Simulation summary

At the r2SCAN+rVV10 level, (cyclopentadienyl)trimethoxohafnium adsorbed on a full inhibitor layer of butanethiol (bound by BuSH → C4H9S* + ½ H2; 5.7 per nm²), less one molecule per cell, on clean (0001) surface of ruthenium (1.57 nm² supercell) shows a shortest distance from the molecule's Hf to an inhibitor's H of 3.10 Å, a height of the precursor's Hf above the undisturbed layer's top heavy atom of 0.3 Å and a net Bader charge of the adsorbed molecule of -0.02 e.
According to ωB97M-V//ωB97X-D3(BJ), the removal of CF3 from gaseous CF3CF2CHF2 to leave CHF2CF2 (parent molecule: 1,1,1,2,2,3,3-heptafluoropropane) (remark: not checked against measurements) has a bond dissociation energy at 0 K of 4.05 eV.
According to harmonic transition-state theory on RPBE//rev-vdW-DF2, dissociation of adsorbed SiCl2I2 into SiClI2* and Cl* on Si-terminated C54 TiSi2(111) (remark: the reactant is unbound in this method, so this means little) has a log10 of the forward rate constant in s⁻¹ (200 °C) of 3.3, a log10 of the forward rate constant in s⁻¹ (300 °C) of 4.9 and a log10 of the forward rate constant in s⁻¹ (400 °C) of 6.1.
According to r2SCAN with HSE06 band edges + a hydrogenic model with r2SCAN's band mass, an Y-for-Cd substitution in zinc-blende CdS in F-43m, #216 (growth conditions chosen to minimise the dopant's formation energy, chemical potentials of -3.62 eV (Y) and 0 eV (Cd) referenced to the elements) (remark: not checked against measurements) has a formation energy with Fermi level at valence band top (charge 0) of 1.16 eV.
According to scalar-relativistic CCSD(T), a neutral Nb atom interacting with a neutral I atom in vacuum (lowest electronic state found, classical scattering, repulsive part of the potential, vs. center-of-mass energy) (remark: not checked against measurements) has a momentum-transfer cross section (at 100 eV) of 5.73 Å², a momentum-transfer cross section (at 300 eV) of 3.56 Å², a momentum-transfer cross section (at 1000 eV) of 1.92 Å² and a momentum-transfer cross section (at 3000 eV) of 1.04 Å².
According to binary-encounter-Bethe (BEB) theory on Hartree-Fock orbitals with an ωB97M-V threshold, gaseous MoO2Cl2(py) (name: dichlorodioxo(pyridine)molybdenum) (remark: not checked against measurements; Hartree-Fock's electronic state may differ from DFT's) has an electron-impact ionization rate coefficient (Maxwellian electrons, kT = 2 eV) of 3.1e-16 m³/s, an electron-impact ionization rate coefficient (Maxwellian electrons, kT = 3 eV) of 3.1e-15 m³/s, an electron-impact ionization rate coefficient (Maxwellian electrons, kT = 5 eV) of 2.4e-14 m³/s and an electron-impact ionization rate coefficient (Maxwellian electrons, kT = 10 eV) of 1.4e-13 m³/s.
According to optB88-vdW//rev-vdW-DF2, cleavage of hydrogen from surface-bound SiH2I2, with SiHI2 and H both staying adsorbed, on NbSi2(10-12) terminated by silicon (remark: the same calculation in rev-vdW-DF2 missed its lab check; an adsorbate has partly split; it probably has a faster way to split; no saddle, as the path falls straight to the products; further bonds break past the saddle) has an energy of the proposed path's top above the adsorbed reactant of 0.37 eV.
According to one-shot HSE06 on r2SCAN+rVV10 orbitals and geometries, a Pca2_1 Hf0.5Zr0.5O2 (001) slab in vacuum (8 cation layers) (polar axis along c, alternating Hf and Zr planes, 2 H2O adsorbed on each surface and 1 H⁺ transferred from the positive to the negative surface per 26 Å² cell) (remark: not checked against measurements; sensitive to the arrangement of H; the k-mesh can miss a band edge) has an ionisation energy (polarization's positive face) of 6.77 eV, an ionisation energy (polarization's negative face) of 6.05 eV, an electron affinity (polarization's positive face) of 1.18 eV, an electron affinity (polarization's negative face) of 0.46 eV and a computed band gap (counting any surface states) of 5.59 eV.
At the PBE0-D3(BJ)/SMD//B3LYP-D4 level, the aqueous cleavage of the Ge-O bond of Ge(OH)3-OSiH3 (a cluster model of SiGe's oxide) by water (3 further explicit waters, in pure water, associative path) (remark: this method missed its lab check; the change with temperature is unreliable) shows a log10 of the Eyring rate per bond in s⁻¹ (80 °C, in pure water) of 4.3 and a log10 of the Eyring rate per bond in s⁻¹ (160 °C, in pure water) of 3.9.
At the r2SCAN with semicore states level, an O atom (bonded to 3 In at 2.07 to 2.21 Å) in amorphous InGaZnO4 (defect-free, quenched sample 6) (remark: such values missed their lab check; a learned potential made the glass) shows a quadrupole coupling C_Q of ¹⁷O of 4.26 MHz.
According to r2SCAN meta-GGA, the Σ31 (651)[-111] symmetric tilt grain boundary in bcc Ta (remark: not checked against measurements; may depend on the cell's size) has a work of separation to the crystal's plain, relaxed faces of 4.38 J/m².
According to rev-vdW-DF2, H-H bond scission in adsorbed H2 to give 2 H* on Ni(111) (remark: not checked against measurements) has a reaction energy (each species adsorbed separately) of -0.82 eV.